Simulation summary

K3RbSnGeAs4 (P1)
functional: DFT (r2SCAN)
remark: doubtful
conduction-band effective mass: 1.11 m_0

orthorhombic MgO4Se (#31)
functional: DFT (PBEsol)
conduction-band effective mass: 0.48 m_0

monoclinic In3ScSe6Y2 (#12)
functional: DFT (PBEsol)
remark: doubtful: it relaxed to a cell whose proportions differ from the given one's by over 8%
conduction-band effective mass: 0.65 m_0

Al4P3As (P-4m2)
functional: OFR2
conduction-band effective mass: 0.32 m_0